Calculated properties

Cr2 Hf1 Ir2 Ti3 (space group I4mm) was studied in MACE-MPA-0 (machine-learned potential), where its S-wave velocity of the polycrystalline material equals 2.389 km/s and its elastic Debye temperature θ$_{D}$ equals 323.7 K.

Within r2SCAN meta-GGA, Al3 Nb2 Ta1 W6 (space group Immm) is found to have a S-wave velocity of the polycrystalline material of 1.937 km/s and an elastic Debye temperature θ$_{D}$ of 258.8 K.

Hf3TiV2Ta4C10 (space group Pm) was studied in MACE-MPA-0 (machine-learned potential), where its S-wave velocity of the polycrystalline material equals 4.213 km/s and its elastic Debye temperature θ$_{D}$ equals 623.7 K.

Within SevenNet-l3i5 (machine-learned potential), Ac2 Bi1 Li4 Rb2 Sb3 (space group Cm) is found to have a S-wave velocity of the polycrystalline material of 1.117 km/s and an elastic Debye temperature θ$_{D}$ of 115.4 K.

Au4 Sc1 Sr2 Y1 Zn4 (space group C2/m) was studied in SevenNet-l3i5 (machine-learned potential), where its S-wave velocity of the polycrystalline material equals 1.369 km/s and its elastic Debye temperature θ$_{D}$ equals 161.8 K.

Sn4PbSe5S (space group C2/m) was studied in PET-MAD-S 1.6 (machine-learned potential), where its S-wave velocity of the polycrystalline material equals 1.828 km/s and its elastic Debye temperature θ$_{D}$ equals 200.7 K.

Cu3 S2 Sc3 Se4 (space group Cm) was studied in MACE-MPA-0 (machine-learned potential), where its S-wave velocity of the polycrystalline material equals 2.485 km/s and its elastic Debye temperature θ$_{D}$ equals 303.3 K.

As3 La5 P1 Sb1 (space group Cm) was studied in MACE-MPA-0 (machine-learned potential), where its S-wave velocity of the polycrystalline material equals 2.607 km/s and its elastic Debye temperature θ$_{D}$ equals 275.3 K.